Simulation summary

## rutile molybdenum dioxide (#136)
PBEsol+SOC results
net moment: 0.6 μB/atom

## Mg₂VTaN₄ (magnesium vanadium tantalum nitride) (#10), same cell size and shape as Mg₂TiTaN₄
MS-PBEl results
net moment: 0.2 μB/atom

## intermetallic MgTi₂Au₃ (#123)
DFT-r2SCAN results
remark: doubtful
net moment: 0.4 μB/atom

## HfV₂O (hafnium vanadium oxide) (#65)
LAK results
net moment: 0.3 μB/atom

## Sr2IrNiO6 (I4/m)
DFT-PBEsol results
net moment: 0.5 μB/atom

## intermetallic LaGdGa₂Al₆ (#38)
PBEsol+U results
net moment: 0.7 μB/atom

## CrC4 (P4/mnc)
vdW-DF-cx results
net moment: 0.5 μB/atom

## intermetallic V₄RhAu₃ (#139), same cell size and shape as Ta₄RhAu₃
WC results
net moment: 0.0 μB/atom

## intermetallic ZrCr₂Mn (#216), same cell size and shape as TiCr₂Mn
BEEF-vdW results
net moment: 0.0 μB/atom

## FeTe (Fm-3m)
OFR2 results
remark: not the ground state
net moment: 1.5 μB/atom

## manganese gallate (#82)
DFT-r2SCAN results
net moment: 0.7 μB/atom

## Co₃Si (cobalt silicide) (#225)
DFT-r2SCAN results
net moment: 1.1 μB/atom

## Sc₂NbVO₇ (scandium niobium vanadium oxide) (#8)
HISS results
net moment: 0.2 μB/atom

## Au4Ni3 (I4/mmm)
DFT-PBEsol results
net moment: 0.1 μB/atom

## TiCoRhCu (F-43m)
DFT-PBEsol results
net moment: 0.1 μB/atom

## intermetallic Cr₂FeAl (#47)
SCAN+rVV10 results
remark: doubtful
net moment: 0.2 μB/atom

## MoNiCuAl (F-43m)
MS2 results
net moment: 0.3 μB/atom

## intermetallic Y₂TiIn₂ (#71), same cell size and shape as Y₂ScIn₂
HSEsol results
net moment: 0.4 μB/atom

## RhO₂F₆ (#2), P = 8 GPa
HISS results
net moment: 0.1 μB/atom

## InNiO₂ (indium nickel oxide) (#12)
vdW-DF-cx results
net moment: 0.2 μB/atom

## RuCd2 (P4/mmm)
DFT-PBEsol results
net moment: 0.1 μB/atom

## intermetallic MnAu₂ (#71), same cell size and shape as MnPt₂
AM05 results
net moment: 1.3 μB/atom
experimental value: unstrained MnAu2 (tetragonal, I4/mmm): saturation moment per atom 1.16 μB (in a saturating field, field-induced ferromagnetic state, extrapolated to infinite field and 0 K, magnetization)

## Er₂BiTe (erbium bismuth telluride) (#166)
MS-PBEl results
net moment: 1.3 μB/atom

## YbMn₂Sb₂ (ytterbium manganese antimonide) (#164)
DFT-PBEsol results
remark: not the ground state
net moment: 1.1 μB/atom